First-principles data

crystal	symmetry	experiment	functional	remark	enthalpy of formation [eV/atom]
Sn3GeSi	R3m	-	BLYP	doubtful: it includes the strain energy of another functional's geometry	0.15
Mg2Ir3Zn3	Amm2	-	LDA	doubtful: it includes the strain energy of another functional's geometry	-0.24
CsAuMgTe2	Cmme	-	PBEsol	-	-0.73
CdRh2In	Fm-3m	-	HSE06	-	-0.51
ordered Cd0.6Mg0.4S0.2Te0.8	R3m	-	PET-OMAD-S (machine-learned potential)	-	-0.60
Pb3ZnSTe3	Amm2	-	PET-OMAD-S (machine-learned potential)	-	-0.35
C2ZnN2S2	P2_1/c	-	r²SCAN+D3(BJ)	-	0.04
TiPtAg	I4mm	-	BLYP	doubtful: it includes the strain energy of another functional's geometry	-0.49
TlSrSCl	R3m	-	r2SCAN	-	-1.83
Sr3Ga2SnSi	Imm2	-	PBEsol	-	-0.57
Ba2VO4	I4/mmm	-	r²SCAN+rVV10	-	-3.03
Hf2Ru3Ni	R-3m	-	PBEsol	-	-0.38
Cd7S4Te3	Imm2	-	SOGGA	-	-0.44
Al2Si2O7	C2/m	Al2Si2O7 (phase not stated): formation enthalpy = -767.5 kcal/mol (298 K)	HSE06	-	-2.94
WNi2Cu	P4/mmm	-	RPA@r²SCAN	-	0.04
PbMg3TeSSe2	Cm	-	r²SCAN+rVV10	doubtful: it includes the strain energy of another functional's geometry	-1.12